| Formula | Symmetry | Case | Theory | Remark | Result |
|---|---|---|---|---|---|
| centrosymmetric orthorhombic (Pbcn) HfO₂ with Sr dopants on 6.25% and Nb dopants on 12.5% of the metal sites | - | zero pressure, one Hf₂₆Nb₄Sr₂O₆₄ SQS | r2SCAN+rVV10 | - | average QTAIM atomic charge of Nb 2.89 e; average QTAIM atomic charge of Hf 2.73 e; average QTAIM atomic charge of Sr 1.61 e; average QTAIM atomic charge of O -1.34 e |
| 4H-silicon carbide | - | vanadium substitutional on Si neighboring a C-on-Si antisite defect, 4H polytype, charge -1, spin 1, on the quasi-cubic site of Si and the quasi-cubic site of Si, about C1 symmetry, nucleus: Si with 4 C at 1.83 to 1.90 Å, 3.13 Å from the atom with the most spin | r2SCAN on HSE06 geometries | the isotropic part lacks core polarization | Fermi-contact hyperfine coupling a for silicon-29 -24.0 MHz; anisotropic HF interaction constant b for ²⁹Si (defined by A∥ = a + 2b) -0.93 MHz |
| tetragonal rutile tin dioxide | - | Bi_Sn center, μ_tot(q = +1) = 0 μB, μ_tot(q = 0) = 1 μB | r2SCAN + one-dimensional multiphonon theory with HSE06 coupling | other routes probably dominate; such values missed their lab check badly, and real capture can be far faster | direct multiphonon hole capture cross-section at 300 K, charge state 0 2.8e-19 cm² |
| gaseous InH(NEt2) | - | name: (diethylamido)hydridoindium | binary-encounter-Bethe (BEB) theory on G0W0 levels//ωB97X-D3(BJ) | not checked against measurements | total EI cross section (50 eV) 18.9 Å²; total EI cross section (70 eV) 19.8 Å²; total EI cross section (100 eV) 19.2 Å²; total EI cross section (200 eV) 15.3 Å²; total EI cross section (500 eV) 9.07 Å²; total EI cross section (1000 eV) 5.53 Å² |
| a-Nb₂O₅ | - | one H2O molecule, bottleneck of one cell, d(center–nearest atom) = 1.68 Å in the unperturbed host, guest–host d_min = 1.69 Å for H···O | transition-state theory on r2SCAN+rVV10 | not checked against measurements; a learned potential made the glass; bonds of the glass change; may hold only below about 10^-8 Pa; for the intact gas, which may also react with the glass; what the saddle joins is unconfirmed; the barrier is only a lower bound for its path; one of the path's saddles is unconfirmed, so the barrier may be too low; a lower path may be missing; uncertain by an order of magnitude or more; a real film may be far more permeable | log10 of that cell's dilute-gas permeability in mol/(m s Pa) at 25 °C -28.2 |
| alpha-Al2O3 | R-3c | interstitial Pt, net spin 1 μB at charge +3 and 0 μB at charge +2 | HSE06 | the same atoms are lower as another defect; such energies were too low in their lab check | vertical emission energy for radiative capture of an electron by the defect in charge state +3 3.71 eV; vertical photoionization energy for electron emission from charge state +2 6.92 eV; vertical optical emission energy, defect to valence band, charge +2 before capture 1.19 eV; vertical valence-band-to-defect transition energy, initial charge +3 4.41 eV |
| initial complex formed between RhClI₂ and HI in the gas phase before protolytic cleavage to RhI₃ and HCl | - | singlet spin state | PW6B95-D3(BJ)//ωB97X-D3(BJ) | not checked against measurements; a ground state's spin is unsure | H(298 K) − ΣH(free reactants, 298 K) -47.8 kJ mol⁻¹ |
| extra hydrogen atom in an interstitial position near the boundary between HfO₂ (amorphous) and WS₂ (monolayer) | - | d = 6.0 Å from interface 1 into a-HfO₂, bonding: 1 O (q = +1), 2 Hf (q = -1) | HISS | one site in one model; not converged with the cell's size; its depth differs with its charge; the same calculation in HSE06 missed its lab check | effective correlation energy U_eff at charge state 0 -3.92 eV |
| hydroxylated (001) surface of anatase TiO₂, bearing 4.7 terminal OH groups per square nanometre | - | reaction O-H* + O-TiBr3* → (O)2TiBr2* + HBr (later ligand exchange; following O-H* + TiBr4 → O-TiBr3* + HBr; the grafted Ti is bonded to one O and one OH of the surface), A = 1.28 nm² per surface cell | RPBE//r2SCAN+rVV10 | not checked against measurements | ΔE to the non-interacting products (reaction energy) -0.16 eV; energy of reaction to the adsorbed products (desorption not included) -0.03 eV; product desorption energy -0.13 eV |
| amorphous indium gallium zinc oxide with an atomic ratio of In:Ga:Zn = 1:4:1 | - | Ga atom (bonded to 4 O; 3.93 Å from the defect) at an O vacancy (charge 0; the missing O was bonded to 3 Ga; nearest metals Ga at 1.4 Å, Ga at 1.7 Å, Ga at 2.4 Å, Ga at 3.5 Å and In at 3.6 Å) | r2SCAN | such values missed their lab check; a learned potential made the glass | nuclear quadrupole coupling constant C_Q of ⁷¹Ga -16.9 MHz; EFG asymmetry parameter η 0.74 |
| hydroxylated monoclinic ZrO₂(001), with 7.5 bridging OH per nm², after replacing 0.9 OH per nm² by Br | - | surface area of 1.07 nm² per cell | r2SCAN+rVV10 | - | Bader charge state (average net charge) of newly added Br attached to 2 Zr -0.66 e; d_Br-Zr (avg.), added Br bound to 2 Zr 2.858 Å |
| wurtzite CdSe | P63mc | Rh on Cd's site | r2SCAN+rVV10 with HSE06 band edges | spin-orbit coupling matters here, and is left out; less sure for a partly filled d or f shell; a charge may not be stable | (2+/+) charge transition level above the VBM 0.06 eV; (2+/+) charge transition level below the CBM 1.52 eV |